Relaxed structures from a DFT study of these cases:
- triisobutylaluminium adsorbed on a full inhibitor layer of (dimethylamino)trimethylsilane (bound by SiMe3(NMe2) → SiC5H14N* + ½ H2; 2.0 per nm²) on bare Mo(110)
- the reaction Al(iBu)3 → C12H26Al* + H* (by C-H scission; Al(iBu)3 = triisobutylaluminium) at a full inhibitor layer of (dimethylamino)trimethylsilane (bound by SiMe3(NMe2) → SiC5H14N* + ½ H2; 2.0 per nm²) on bare Mo(110)
- the reaction [C5H14NSi]* + Al(iBu)3 → iBu* + [C5H14NSi]Al(iBu)2* (Al(iBu)3 = triisobutylaluminium) at a full inhibitor layer of (dimethylamino)trimethylsilane (bound by SiMe3(NMe2) → SiC5H14N* + ½ H2; 2.0 per nm²) on bare Mo(110)
- triisobutylaluminium adsorbed on a full inhibitor layer of (dimethylamino)trimethylsilane (bound by SiMe3(NMe2) → SiC5H14N* + ½ H2; 2.0 per nm²), less one molecule per cell, on bare Mo(110)
- the reaction Al(iBu)3 → Al(iBu)2* + iBu* (Al(iBu)3 = triisobutylaluminium) at a full inhibitor layer of (dimethylamino)trimethylsilane (bound by SiMe3(NMe2) → SiC5H14N* + ½ H2; 2.0 per nm²), less one molecule per cell, on bare Mo(110)

They can include metastable forms and reference structures, such as a clean host or a free molecule. Learned potentials proposed many of the starting structures, and made any amorphous part.

A slab (AlC27H69Mo88N3Si3), relaxed in r2SCAN+rVV10 with the first 44 atoms held:
191
Lattice="12.9631 0 0 -6.1003 11.8623 0 0 0 32.5" pbc="T T F"
Mo 6.482 0 6
Mo 9.15 0.539 6
Mo 11.819 1.078 6
Mo 1.525 1.618 6
Mo 4.194 2.157 6
Mo 6.863 2.696 6
Mo 9.532 3.235 6
Mo -0.762 3.774 6
Mo 1.906 4.314 6
Mo 4.575 4.853 6
Mo 7.244 5.392 6
Mo -3.05 5.931 6
Mo -0.381 6.47 6
Mo 2.288 7.01 6
Mo 4.957 7.549 6
Mo 7.625 8.088 6
Mo -2.669 8.627 6
Mo 0 9.166 6
Mo 2.669 9.706 6
Mo 5.338 10.245 6
Mo -4.957 10.784 6
Mo -2.288 11.323 6
Mo 0 0 8.223
Mo 2.669 0.539 8.223
Mo 5.338 1.078 8.223
Mo 8.007 1.618 8.223
Mo 10.676 2.157 8.223
Mo 0.381 2.696 8.223
Mo 3.05 3.235 8.223
Mo 5.719 3.774 8.223
Mo 8.388 4.314 8.223
Mo -1.906 4.853 8.223
Mo 0.763 5.392 8.223
Mo 3.431 5.931 8.223
Mo 6.1 6.47 8.223
Mo 8.769 7.01 8.223
Mo -1.525 7.549 8.223
Mo 1.144 8.088 8.223
Mo 3.813 8.627 8.223
Mo 6.482 9.166 8.223
Mo -3.813 9.706 8.223
Mo -1.144 10.245 8.223
Mo 1.525 10.784 8.223
Mo 4.194 11.323 8.223
Mo 6.464 0.006 10.445
Mo 11.821 1.089 10.447
Mo -0.755 3.758 10.412
Mo 2.32 7.005 10.449
Mo 4.976 7.536 10.434
Mo 7.613 8.114 10.432
Mo -2.285 11.322 10.446
Mo 9.138 0.547 10.465
Mo 1.535 1.623 10.459
Mo 4.193 2.135 10.458
Mo 6.876 2.719 10.477
Mo 9.535 3.248 10.477
Mo 1.891 4.302 10.47
Mo 4.578 4.841 10.457
Mo 7.258 5.396 10.487
Mo 9.898 5.924 10.46
Mo -0.379 6.466 10.479
Mo -2.673 8.629 10.474
Mo 0.002 9.169 10.459
Mo 2.674 9.699 10.472
Mo 5.327 10.238 10.458
Mo -4.943 10.798 10.466
Mo -0.001 0.028 12.571
Mo 5.338 1.059 12.56
Mo 8.015 1.622 12.58
Mo 10.695 2.165 12.587
Mo 3.014 3.265 12.59
Mo 5.67 3.806 12.577
Mo -1.943 4.859 12.591
Mo 0.737 5.369 12.582
Mo 3.445 6.017 12.591
Mo 6.068 6.523 12.56
Mo 8.795 6.986 12.62
Mo 6.5 9.175 12.591
Mo -3.818 9.689 12.58
Mo -1.067 10.198 12.607
Mo 1.587 10.784 12.599
Mo 4.264 11.386 12.623
Mo 2.669 0.509 12.706
Mo 0.398 2.667 12.667
Mo -1.486 7.588 12.659
Mo 1.101 8.058 12.682
Mo 3.785 8.717 12.662
Mo 8.374 4.326 12.835
H 1.836 6.522 13.694
C 9.598 5.588 14.37
C 3.295 10.149 14.39
C 1.539 3.248 14.543
H -2.237 5.478 14.521
C -0.499 8.63 14.463
H 2.644 3.535 14.606
H 9.406 6.699 14.566
H 0.627 8.614 14.641
H -0.712 9.742 14.595
H 2.225 10.453 14.637
H 3.853 11.14 14.579
H 7.182 1.57 14.817
H 5.596 3.413 14.789
H 1.084 4.13 15.027
H 4.803 0.237 15.085
N 2.713 0.571 15.114
N 7.669 3.596 15.186
H -0.4 5.973 15.236
H 4.029 6.792 15.153
H -2.969 10.37 15.234
H 12.313 0.591 15.265
H 4.319 1.929 15.332
H 8.878 1.858 15.315
H 6.123 5.034 15.333
H -4.692 10.768 15.287
H 6.015 8.335 15.434
C 7.846 2.17 15.478
C 6.284 3.967 15.468
H 6.224 10.08 15.539
C 4.076 0.897 15.584
H -2.12 7.784 15.601
C -3.706 11.084 15.626
Si 1.522 1.811 15.727
Si 8.906 4.709 15.836
C -1.051 7.989 15.772
H 10.754 3.112 15.903
C 5.738 9.223 16.013
C -0.102 0.985 16.126
C -0.323 6.68 16.066
Si 3.883 9.46 16.061
H 2.881 5.943 16.202
C 3.655 6.722 16.184
H 0.739 6.89 16.221
H 7.553 1.922 16.51
H 5.978 3.676 16.485
H 7.48 6.639 16.51
H -0.741 1.733 16.603
N 3.119 7.998 16.623
H 4.169 0.757 16.67
C 10.233 3.701 16.665
H -1.26 9.933 16.745
H -3.667 11.056 16.723
H 0.054 0.18 16.85
H 4.491 6.382 16.822
C 8.103 5.904 17.028
H -0.713 6.2 16.967
C -0.921 8.923 17.005
H 6.142 9.115 17.026
H 3.964 11.743 16.971
H -1.992 4.362 17.127
H 3.074 2.981 17.338
H 0.144 9.007 17.255
C 3.483 10.816 17.3
C 2.144 2.411 17.404
H 9.854 3.024 17.435
H 2.408 11.007 17.36
H 8.881 6.461 17.56
H 1.385 3.078 17.826
H 7.492 5.408 17.788
H -4.396 9.237 17.833
C 2.672 7.906 18.001
H 2.29 1.598 18.121
H 1.944 7.095 18.104
H 2.188 8.827 18.323
H 3.848 10.594 18.306
Al -2.082 8.224 18.446
H 3.497 7.692 18.701
C -3.819 9.101 18.757
H -3.101 11.135 18.771
H 0.253 6.05 18.912
H -5.591 11.225 18.951
H -2.255 5.781 19.072
H 8.524 8.461 19.401
C -1.723 6.624 19.54
C -3.625 10.456 19.46
C -4.956 11.105 19.832
C -0.282 6.21 19.857
H 0.46 8.25 20.039
H -0.717 4.095 20.094
H 1.281 0.228 20.288
H -1.732 9.944 20.439
H -2.26 6.779 20.489
H 7.467 10.474 20.543
C -0.226 4.901 20.643
C 0.438 7.32 20.617
C -2.741 10.299 20.697
H 0.804 4.593 20.845
H 1.472 7.052 20.846
H -2.613 11.243 21.231
H -3.173 9.572 21.39
H -0.74 5.012 21.602
H -0.073 7.526 21.563

A slab (C15H42Mo88N3Si3), relaxed in r2SCAN+rVV10 with the first 44 atoms held:
151
Lattice="12.9631 0 0 -6.1003 11.8623 0 0 0 25" pbc="T T F"
Mo 6.482 0 6
Mo 9.15 0.539 6
Mo 11.819 1.078 6
Mo 1.525 1.618 6
Mo 4.194 2.157 6
Mo 6.863 2.696 6
Mo 9.532 3.235 6
Mo -0.762 3.774 6
Mo 1.906 4.314 6
Mo 4.575 4.853 6
Mo 7.244 5.392 6
Mo -3.05 5.931 6
Mo -0.381 6.47 6
Mo 2.288 7.01 6
Mo 4.957 7.549 6
Mo 7.625 8.088 6
Mo -2.669 8.627 6
Mo 0 9.166 6
Mo 2.669 9.706 6
Mo 5.338 10.245 6
Mo -4.957 10.784 6
Mo -2.288 11.323 6
Mo 0 0 8.223
Mo 2.669 0.539 8.223
Mo 5.338 1.078 8.223
Mo 8.007 1.618 8.223
Mo 10.676 2.157 8.223
Mo 0.381 2.696 8.223
Mo 3.05 3.235 8.223
Mo 5.719 3.774 8.223
Mo 8.388 4.314 8.223
Mo -1.906 4.853 8.223
Mo 0.763 5.392 8.223
Mo 3.431 5.931 8.223
Mo 6.1 6.47 8.223
Mo 8.769 7.01 8.223
Mo -1.525 7.549 8.223
Mo 1.144 8.088 8.223
Mo 3.813 8.627 8.223
Mo 6.482 9.166 8.223
Mo -3.813 9.706 8.223
Mo -1.144 10.245 8.223
Mo 1.525 10.784 8.223
Mo 4.194 11.323 8.223
Mo 6.467 0.005 10.444
Mo -0.749 3.759 10.419
Mo 4.965 7.53 10.437
Mo 7.606 8.115 10.428
Mo -2.289 11.314 10.448
Mo 9.135 0.538 10.474
Mo 11.82 1.088 10.45
Mo 1.536 1.622 10.463
Mo 4.193 2.136 10.461
Mo 6.883 2.717 10.485
Mo 9.542 3.249 10.478
Mo 1.903 4.305 10.469
Mo 4.576 4.841 10.461
Mo 7.258 5.395 10.484
Mo 9.893 5.916 10.459
Mo -0.384 6.459 10.462
Mo 2.304 7.011 10.462
Mo -2.677 8.621 10.463
Mo 0 9.166 10.462
Mo 2.675 9.704 10.468
Mo 5.324 10.239 10.462
Mo -4.944 10.803 10.464
Mo 0.004 0.017 12.579
Mo 5.334 1.054 12.562
Mo 8.027 1.615 12.566
Mo 10.705 2.164 12.587
Mo 3.02 3.276 12.595
Mo 5.689 3.796 12.582
Mo -1.945 4.845 12.603
Mo 0.75 5.407 12.581
Mo 3.444 6.004 12.615
Mo 6.079 6.508 12.566
Mo 8.764 6.982 12.616
Mo -1.488 7.595 12.584
Mo 1.112 8.04 12.597
Mo 6.505 9.169 12.575
Mo -3.794 9.689 12.59
Mo -1.109 10.214 12.588
Mo 1.52 10.728 12.624
Mo 4.248 11.368 12.615
Mo 2.668 0.501 12.71
Mo 0.405 2.668 12.659
Mo 3.772 8.684 12.657
Mo 8.397 4.337 12.855
C 3.224 10.174 14.343
C 9.664 5.675 14.364
C 1.546 3.226 14.549
H -2.166 5.579 14.527
H -3.474 6.793 14.548
H 2.649 3.505 14.628
H 2.161 10.535 14.582
H 3.844 11.098 14.621
H 7.376 1.583 14.843
H 5.707 3.318 14.784
H 2.984 5.994 14.94
H 1.083 4.102 15.038
H 4.84 0.301 15.076
N 2.737 0.553 15.123
H 12.497 0.247 15.199
N 7.759 3.639 15.177
H 4.29 1.978 15.301
H 9.058 1.968 15.326
H 6.126 4.98 15.306
H 0.866 7.229 15.285
H -2.835 10.384 15.342
H -4.58 10.685 15.336
C 8.013 2.227 15.489
C 6.352 3.927 15.457
H 5.818 8.297 15.453
C 4.091 0.942 15.57
Si 1.506 1.763 15.704
C -3.62 11.069 15.684
Si 8.934 4.827 15.832
C 3.334 6.432 15.912
H 4.421 6.496 15.878
C -0.107 0.876 16.02
H 10.903 3.385 16.027
Si 3.556 9.225 15.96
H 5.898 9.928 16.1
H 12.075 1.618 16.203
C 1.293 7.639 16.22
N 2.738 7.712 16.16
C 5.386 8.967 16.203
H 7.388 6.696 16.339
H 0.851 8.625 16.371
H 7.733 1.981 16.524
H 6.064 3.631 16.478
H 4.205 0.822 16.656
C 10.282 3.925 16.747
H 3.041 5.704 16.683
H -3.608 11.089 16.784
H -0.012 0.258 16.919
C 8.038 6.044 16.926
H 0.97 6.983 17.041
H -2.041 4.659 17.245
H 5.599 8.572 17.201
H 1.866 10.638 17.156
C 2.92 10.382 17.297
H 3.486 11.318 17.267
C 2.055 2.347 17.411
H 2.963 2.953 17.379
H 8.776 6.683 17.42
H 9.92 3.223 17.501
H 7.437 5.564 17.702
H 1.26 2.973 17.83
H 2.218 1.523 18.111
H 3.032 9.948 18.293

A slab (AlC27H69Mo88N3Si3), relaxed in r2SCAN+rVV10 with the first 44 atoms held:
191
Lattice="12.9631 0 0 -6.1003 11.8623 0 0 0 32.5" pbc="T T F"
Mo 6.482 0 6
Mo 9.15 0.539 6
Mo 11.819 1.078 6
Mo 1.525 1.618 6
Mo 4.194 2.157 6
Mo 6.863 2.696 6
Mo 9.532 3.235 6
Mo -0.762 3.774 6
Mo 1.906 4.314 6
Mo 4.575 4.853 6
Mo 7.244 5.392 6
Mo -3.05 5.931 6
Mo -0.381 6.47 6
Mo 2.288 7.01 6
Mo 4.957 7.549 6
Mo 7.625 8.088 6
Mo -2.669 8.627 6
Mo 0 9.166 6
Mo 2.669 9.706 6
Mo 5.338 10.245 6
Mo -4.957 10.784 6
Mo -2.288 11.323 6
Mo 0 0 8.223
Mo 2.669 0.539 8.223
Mo 5.338 1.078 8.223
Mo 8.007 1.618 8.223
Mo 10.676 2.157 8.223
Mo 0.381 2.696 8.223
Mo 3.05 3.235 8.223
Mo 5.719 3.774 8.223
Mo 8.388 4.314 8.223
Mo -1.906 4.853 8.223
Mo 0.763 5.392 8.223
Mo 3.431 5.931 8.223
Mo 6.1 6.47 8.223
Mo 8.769 7.01 8.223
Mo -1.525 7.549 8.223
Mo 1.144 8.088 8.223
Mo 3.813 8.627 8.223
Mo 6.482 9.166 8.223
Mo -3.813 9.706 8.223
Mo -1.144 10.245 8.223
Mo 1.525 10.784 8.223
Mo 4.194 11.323 8.223
Mo 9.154 0.534 10.435
Mo 11.819 1.079 10.425
Mo 9.53 3.221 10.449
Mo -0.757 3.777 10.441
Mo -0.358 6.466 10.428
Mo -2.68 8.623 10.443
Mo 2.661 9.721 10.447
Mo -4.958 10.811 10.45
Mo 6.471 0.018 10.451
Mo 1.541 1.618 10.463
Mo 4.192 2.147 10.47
Mo 6.859 2.694 10.469
Mo 1.922 4.328 10.48
Mo 4.568 4.857 10.473
Mo 7.254 5.401 10.464
Mo -3.048 5.938 10.461
Mo 2.299 7.026 10.503
Mo 4.954 7.514 10.454
Mo 7.623 8.093 10.467
Mo 0.001 9.161 10.462
Mo 5.325 10.215 10.462
Mo -2.287 11.321 10.468
Mo 5.33 1.014 12.631
Mo 10.654 2.172 12.573
Mo 0.347 2.65 12.584
Mo 3.03 3.275 12.59
Mo 5.755 3.764 12.593
Mo 8.428 4.381 12.591
Mo -1.93 4.838 12.566
Mo 0.782 5.345 12.624
Mo 6.129 6.506 12.598
Mo -1.527 7.569 12.568
Mo 1.086 8.016 12.637
Mo 6.488 9.17 12.585
Mo -3.767 9.682 12.59
Mo -1.071 10.287 12.602
Mo 1.528 10.788 12.589
Mo 4.227 11.411 12.596
Mo 6.85 11.858 12.557
Mo 2.632 0.539 12.732
Mo 7.95 1.675 12.657
Mo 8.779 6.994 12.716
Mo 3.766 8.648 12.704
Mo 3.481 5.964 12.803
C 3.084 10.277 14.077
C 1.348 3.514 14.369
C -3.039 8.069 14.371
C 6.551 1.987 14.491
H 2.478 3.554 14.54
H -1.892 7.963 14.497
H -3.156 9.219 14.486
H 3.97 10.858 14.518
H 5.537 1.487 14.582
H 6.265 3.082 14.586
H 0.995 4.522 14.719
H 5.843 6.789 14.887
H 2.397 10.278 14.929
Si 3.277 7.908 15.047
H 10.389 4.857 15.13
H 11.827 0.884 15.204
N 3.832 6.148 15.19
H 5.633 5.047 15.267
H 0.803 7.243 15.271
N 2.027 0.843 15.388
H 9.167 0.985 15.355
H -5.602 11.233 15.437
H 9.032 2.728 15.48
C 5.262 6.055 15.476
H 0.704 11.412 15.52
H 11.467 2.535 15.614
H 4 0.206 15.655
H 3.798 1.955 15.72
Si 0.94 2.247 15.684
H 7.309 8.81 15.72
H -3.974 10.646 15.701
H 8.099 4.942 15.828
H -1.351 5.926 15.85
C 1.514 7.892 15.8
H 1.09 8.901 15.807
C 7.18 1.65 15.888
C -0.839 1.698 15.868
C 8.696 1.789 15.927
C -4.654 11.471 15.921
C 3.346 1.006 16.013
C -2.191 5.266 16.077
H 2.101 5.345 16.107
Si -3.556 7.689 16.08
H 3.542 4.313 16.165
C 3.18 5.344 16.219
H 5.194 9.13 16.188
C 6.78 0.251 16.361
H 5.46 6.288 16.535
C 4.214 8.754 16.483
H 6.762 2.372 16.608
C 7.751 8.329 16.599
H -1.849 4.448 16.716
H 5.771 0.235 16.773
C 8.48 5.129 16.839
N 9.675 6.008 16.765
H 1.575 7.554 16.841
H -2.428 9.628 16.812
H 3.628 9.609 16.831
H 11.923 1.405 16.905
H 7.057 7.557 16.919
H -1.189 8.397 16.89
H 9.063 1.732 16.96
H -4.802 11.525 17.014
H 3.287 0.96 17.113
H 1.365 11.752 17.134
H 3.424 5.728 17.222
C -2.221 8.616 17.182
H 8.761 4.18 17.297
H 4.342 8.079 17.338
C 1.324 2.885 17.424
H 7.704 5.596 17.442
H 7.829 9.065 17.403
H 2.347 3.219 17.588
H 0.662 3.726 17.655
H -0.231 5.92 17.99
H 1.104 2.101 18.157
H -2.239 8.807 18.273
Al -2.603 6.738 18.45
H 0.181 8.206 18.85
C -0.751 6.264 18.893
H 1.988 6.491 18.916
H 7.941 6.988 19.302
H -0.762 5.392 19.565
C 0.102 7.365 19.551
H 9.689 4.352 19.7
C 1.52 6.869 19.827
C 8.936 7.045 19.763
H 7.935 4.456 19.887
H 2.15 7.667 20.227
H -3.962 8.065 20.166
C 8.887 4.602 20.406
H 1.501 6.052 20.555
H -1.526 8.304 20.677
C -0.529 7.882 20.841
C 9.002 6.035 20.923
H 8.94 3.876 21.218
H 0.086 8.66 21.297
H -2.985 6.135 21.414
H 6.931 6.201 21.52
H -0.633 7.071 21.567
C 7.923 6.306 21.968
H 8.004 7.32 22.362
H 7.989 5.608 22.806

A slab (AlC27H69Mo88N3Si3), relaxed in r2SCAN+rVV10 with the first 44 atoms held:
191
Lattice="12.9631 0 0 -6.1003 11.8623 0 0 0 32.5" pbc="T T F"
Mo 6.482 0 6
Mo 9.15 0.539 6
Mo 11.819 1.078 6
Mo 1.525 1.618 6
Mo 4.194 2.157 6
Mo 6.863 2.696 6
Mo 9.532 3.235 6
Mo -0.762 3.774 6
Mo 1.906 4.314 6
Mo 4.575 4.853 6
Mo 7.244 5.392 6
Mo -3.05 5.931 6
Mo -0.381 6.47 6
Mo 2.288 7.01 6
Mo 4.957 7.549 6
Mo 7.625 8.088 6
Mo -2.669 8.627 6
Mo 0 9.166 6
Mo 2.669 9.706 6
Mo 5.338 10.245 6
Mo -4.957 10.784 6
Mo -2.288 11.323 6
Mo 0 0 8.223
Mo 2.669 0.539 8.223
Mo 5.338 1.078 8.223
Mo 8.007 1.618 8.223
Mo 10.676 2.157 8.223
Mo 0.381 2.696 8.223
Mo 3.05 3.235 8.223
Mo 5.719 3.774 8.223
Mo 8.388 4.314 8.223
Mo -1.906 4.853 8.223
Mo 0.763 5.392 8.223
Mo 3.431 5.931 8.223
Mo 6.1 6.47 8.223
Mo 8.769 7.01 8.223
Mo -1.525 7.549 8.223
Mo 1.144 8.088 8.223
Mo 3.813 8.627 8.223
Mo 6.482 9.166 8.223
Mo -3.813 9.706 8.223
Mo -1.144 10.245 8.223
Mo 1.525 10.784 8.223
Mo 4.194 11.323 8.223
Mo 6.47 0.018 10.436
Mo 11.805 1.074 10.431
Mo 9.528 3.223 10.446
Mo -0.766 3.775 10.423
Mo -0.351 6.468 10.429
Mo -2.679 8.62 10.438
Mo -4.975 10.799 10.446
Mo 9.152 0.542 10.454
Mo 1.529 1.595 10.45
Mo 4.195 2.171 10.464
Mo 6.851 2.7 10.463
Mo 1.923 4.326 10.483
Mo 4.558 4.861 10.479
Mo 7.247 5.396 10.471
Mo -3.051 5.936 10.46
Mo 2.296 7.025 10.508
Mo 4.954 7.514 10.462
Mo 7.619 8.092 10.474
Mo 0.009 9.163 10.463
Mo 2.668 9.72 10.453
Mo 5.346 10.235 10.488
Mo -2.278 11.318 10.454
Mo 0.327 2.651 12.508
Mo -1.936 4.849 12.533
Mo 2.719 0.522 12.554
Mo 7.993 1.676 12.607
Mo 10.646 2.179 12.615
Mo 3.006 3.255 12.624
Mo 5.736 3.731 12.61
Mo 8.426 4.393 12.601
Mo 0.768 5.342 12.626
Mo 6.12 6.496 12.6
Mo -1.533 7.571 12.569
Mo 6.505 9.175 12.59
Mo -3.76 9.644 12.573
Mo -1.054 10.298 12.571
Mo 1.538 10.789 12.582
Mo 4.258 11.416 12.621
Mo 5.367 1.076 12.66
Mo 8.776 6.986 12.725
Mo 1.084 8.014 12.653
Mo 3.777 8.645 12.715
Mo 0.008 0.02 12.758
Mo 3.448 5.937 12.8
C 3.086 10.279 14.07
C 1.09 3.416 14.412
C -3.053 8.083 14.386
C 6.346 2.079 14.456
H -1.902 8.031 14.497
H -3.232 9.223 14.502
H 3.952 10.9 14.51
H 7.477 1.99 14.608
H 6.218 3.209 14.555
H 2.168 3.33 14.717
H 0.771 4.442 14.74
H 2.636 1.047 14.793
H 5.717 6.693 14.949
H 2.391 10.284 14.917
H 0.636 7.537 15.041
Si 3.207 7.883 15.025
H -3.775 11.167 15.05
N 0.598 0.512 15.126
H -1.93 5.318 15.07
H 10.822 1.419 15.162
H 10.834 3.166 15.191
N 3.692 6.102 15.19
H 5.464 4.966 15.313
H -0.413 11.32 15.297
C 2.032 0.31 15.365
Si 0.171 2.223 15.543
C 5.111 5.976 15.526
H 6.989 10.391 15.585
C 11.268 2.285 15.672
H 8.773 4.668 15.703
C 1.411 7.969 15.699
H 7.13 8.251 15.694
C 5.781 1.573 15.811
H 4.69 1.695 15.762
H 5.656 11.513 15.836
H 1.129 9.006 15.899
C 6.731 11.389 15.944
H 1.902 5.341 16.02
C 6.098 0.107 16.079
C -1.713 5.627 16.1
H -1.002 6.453 16.058
Si -3.539 7.661 16.095
H 1.082 11.815 16.09
H 3.311 4.275 16.166
C 2.973 5.317 16.193
H 5.154 8.913 16.296
H 2.302 0.451 16.424
C 4.116 8.667 16.516
H 5.281 6.199 16.592
H 1.357 7.425 16.649
C 7.68 7.992 16.603
H 10.934 2.26 16.717
H -1.269 4.798 16.653
C 9.013 4.927 16.741
H 6.053 3.48 16.838
N -2.977 6.051 16.765
H 3.612 9.593 16.802
H -1.35 8.772 16.932
H -2.792 9.761 16.873
H 7.396 2.341 17.032
C 6.305 2.425 16.972
H 7.179 7.132 17.044
H 7.001 11.47 17.009
H -0.401 11.658 17.051
H 9.454 4.06 17.235
H 3.174 5.706 17.204
C -2.405 8.794 17.219
C 0.81 2.523 17.302
H 8.101 5.207 17.265
H 7.612 8.82 17.313
H 1.901 2.547 17.362
H 4.1 8.003 17.389
H 0.457 3.504 17.641
H 5.889 2.096 17.929
H 0.442 1.785 18.022
H -0.038 6.18 18.228
H -2.46 8.946 18.315
Al -2.506 6.828 18.496
H 0.083 8.631 18.773
C -0.632 6.612 19.041
H 2.075 7.184 19.015
H 7.999 6.7 19.251
C 0.089 7.869 19.564
H 10.139 4.376 19.719
C 8.954 6.911 19.749
H 8.382 4.2 19.812
H -0.611 5.856 19.841
C 1.55 7.57 19.891
H 8.845 7.926 20.153
H 2.076 8.466 20.23
C 9.27 4.488 20.382
H -1.659 8.72 20.575
H 1.617 6.817 20.682
C -0.62 8.448 20.786
C 9.131 5.914 20.91
H 9.396 3.767 21.193
H -0.113 9.342 21.155
H 7.034 5.747 21.414
H -2.906 6.167 21.444
H -0.636 7.714 21.598
C 7.978 6 21.906
H 7.882 7.009 22.31
H 8.116 5.309 22.742

A slab (C15H42Mo88N3Si3), relaxed in r2SCAN+rVV10 with the first 44 atoms held:
151
Lattice="12.9631 0 0 -6.1003 11.8623 0 0 0 25" pbc="T T F"
Mo 6.482 0 6
Mo 9.15 0.539 6
Mo 11.819 1.078 6
Mo 1.525 1.618 6
Mo 4.194 2.157 6
Mo 6.863 2.696 6
Mo 9.532 3.235 6
Mo -0.762 3.774 6
Mo 1.906 4.314 6
Mo 4.575 4.853 6
Mo 7.244 5.392 6
Mo -3.05 5.931 6
Mo -0.381 6.47 6
Mo 2.288 7.01 6
Mo 4.957 7.549 6
Mo 7.625 8.088 6
Mo -2.669 8.627 6
Mo 0 9.166 6
Mo 2.669 9.706 6
Mo 5.338 10.245 6
Mo -4.957 10.784 6
Mo -2.288 11.323 6
Mo 0 0 8.223
Mo 2.669 0.539 8.223
Mo 5.338 1.078 8.223
Mo 8.007 1.618 8.223
Mo 10.676 2.157 8.223
Mo 0.381 2.696 8.223
Mo 3.05 3.235 8.223
Mo 5.719 3.774 8.223
Mo 8.388 4.314 8.223
Mo -1.906 4.853 8.223
Mo 0.763 5.392 8.223
Mo 3.431 5.931 8.223
Mo 6.1 6.47 8.223
Mo 8.769 7.01 8.223
Mo -1.525 7.549 8.223
Mo 1.144 8.088 8.223
Mo 3.813 8.627 8.223
Mo 6.482 9.166 8.223
Mo -3.813 9.706 8.223
Mo -1.144 10.245 8.223
Mo 1.525 10.784 8.223
Mo 4.194 11.323 8.223
Mo 6.461 0.009 10.434
Mo 11.8 1.078 10.428
Mo -0.773 3.775 10.433
Mo -0.349 6.47 10.43
Mo -2.678 8.62 10.443
Mo -4.976 10.805 10.44
Mo 9.143 0.543 10.462
Mo 1.529 1.598 10.452
Mo 4.193 2.164 10.453
Mo 6.856 2.704 10.466
Mo 9.526 3.232 10.451
Mo 1.923 4.328 10.474
Mo 4.558 4.851 10.482
Mo 7.26 5.392 10.469
Mo -3.046 5.936 10.469
Mo 2.292 7.026 10.504
Mo 4.959 7.513 10.456
Mo 7.621 8.091 10.474
Mo 0.008 9.165 10.479
Mo 2.669 9.719 10.45
Mo 5.348 10.236 10.482
Mo -2.282 11.31 10.462
Mo 0.335 2.652 12.494
Mo -1.934 4.856 12.535
Mo 2.717 0.508 12.562
Mo 5.356 1.075 12.59
Mo 8.004 1.646 12.577
Mo 10.655 2.163 12.637
Mo 3.028 3.253 12.635
Mo 5.7 3.755 12.579
Mo 8.388 4.332 12.614
Mo 0.781 5.343 12.624
Mo 6.113 6.507 12.593
Mo -1.539 7.568 12.591
Mo 6.503 9.185 12.587
Mo -3.768 9.638 12.577
Mo -1.059 10.29 12.594
Mo 1.537 10.811 12.603
Mo 4.264 11.409 12.617
Mo 8.777 7.005 12.705
Mo 1.085 8.008 12.663
Mo 3.782 8.648 12.699
Mo 0.02 0.02 12.751
Mo 3.443 5.931 12.789
C 3.08 10.267 14.07
C 1.11 3.417 14.39
C -3.113 8.091 14.376
H -1.959 8.05 14.487
H -3.308 9.222 14.515
H 3.959 10.873 14.501
H 2.182 3.315 14.709
H 0.797 4.435 14.739
H 2.647 1.021 14.798
H 5.793 6.623 14.821
H 10.834 1.466 14.937
H 2.41 10.259 14.937
Si 3.252 7.826 15.014
N 0.589 0.511 15.086
H 10.888 3.239 15.073
N 3.762 6.046 15.132
H 0.687 7.412 15.054
H -3.792 11.144 15.079
H 9.055 4.596 15.15
H 5.529 4.88 15.201
C 2.02 0.297 15.359
C 5.193 5.902 15.41
Si 0.162 2.224 15.51
C 11.261 2.309 15.514
H -1.36 5.26 15.52
H 6.934 10.392 15.55
C 1.464 7.88 15.683
H 7.133 8.007 15.838
H 5.628 11.553 15.8
H 1.156 8.912 15.864
C 6.699 11.398 15.905
H 2 5.283 16.022
H 3.413 4.212 16.112
C 8.926 4.952 16.198
C 3.076 5.252 16.157
Si -3.415 7.633 16.196
H 5.229 8.841 16.236
H 7.905 5.325 16.284
H 2.265 0.45 16.419
H 10.832 2.238 16.519
C -1.714 5.514 16.54
H 5.42 6.139 16.46
C 4.193 8.604 16.474
N 9.879 5.976 16.555
H 1.421 7.361 16.647
C 7.799 8.021 16.702
H 9.034 4.076 16.848
H 3.699 9.531 16.77
H -1.046 6.283 16.932
H -1.185 8.57 16.864
H 6.975 11.474 16.966
H -2.477 9.742 17.059
H -1.612 4.62 17.165
H 3.313 5.639 17.159
C -2.222 8.685 17.187
H 7.747 9.015 17.152
C 0.748 2.526 17.274
H 4.189 7.939 17.344
H 1.835 2.517 17.368
H 7.428 7.309 17.442
H 0.409 3.52 17.582
H 0.335 1.81 17.99
H -2.276 8.455 18.254
